DFT results

[DFT-HSE06] zinc blende boron nitride, substitutional hydrogen impurity at the nitrogen site, q = +2 (remark: from a small supercell, whose images affect the defect strongly; rough, as a distortion around the defect is nearly unstable): k_stretch(H–B) for the nearest B = -2.3 eV/Å², radial force constant kr between H and each of the 2nd to 4th closest neighbouring B atoms = -3.2 eV/Å²